DFT results

orthorhombic rhodium silicide (RhSi) (space group #62), P diffusing interstitially, at the energy minimum P displaces one Si atom and sits on its lattice site
functional: r2SCAN+rVV10 on rescaled r2SCAN geometries
remark: not checked against measurements; the lowest interstitial has a host atom off its site, which may take a high barrier to reach; in the undisturbed crystal it would dissolve less, bind to vacancies more strongly and perhaps move faster; one hop wasn't confirmed by a DFT saddle, so a barrier may be higher; reaching this path from the most stable site may cost more
diffusion barrier along [010] without ZPE correction: 1.04 eV
diffusion barrier along [010] with r2SCAN zero-point correction: 1.03 eV

orthorhombic titanium monosilicide (TiSi) (space group #62), He diffusing interstitially
functional: r2SCAN
remark: not checked against measurements
diffusion barrier along [010] without ZPE correction: 0.34 eV
E<sub>m</sub> along [010] (with ZPE): 0.35 eV